{"compound": "PtBa3S2", "space_group": "Immm", "system": "T/K = 600", "method": "r²SCAN+rVV10", "frequency below which heat is carried (50%) [cm-1]": 36, "frequency below which heat is carried (90%) [cm-1]": 85}
{"compound": "La3AgSnSe7", "space_group": "P63", "system": "at 300 K", "method": "r²SCAN+rVV10", "cubic forces at classical thermal displacements percent of harmonic": 19, "four phonon percent of heat carrying phonons scattering": 9, "tunnelling percent of conductivity": 14}
{"compound": "LaSiBO5", "space_group": "P31", "method": "DFT (r2SCAN)", "remark": "signs depend on the cell's orientation", "electrons' part of the Pockels coefficient (r33) [pm/V]": 0.23, "electrons' part of the Pockels coefficient (r11) [pm/V]": -0.28, "electrons' part of the Pockels coefficient (r22) [pm/V]": -0.12, "electrons' part of the Pockels coefficient (r51) [pm/V]": -0.13, "electrons' part of the Pockels coefficient (r13) [pm/V]": -0.13, "electrons' part of the Pockels coefficient (r41) [pm/V]": 0.00}
{"compound": "Ga4BaO7", "space_group": "C2/c", "system": "holes", "method": "r²SCAN + SOC", "Seebeck coefficient at 600 K (doping 1e+18 per cm³) [μV/K]": 717, "Seebeck coefficient at 600 K (doping 1e+19 per cm³) [μV/K]": 518, "Seebeck coefficient at 600 K (doping 1e+20 per cm³) [μV/K]": 318, "Seebeck coefficient at 600 K (doping 1e+21 per cm³) [μV/K]": 106}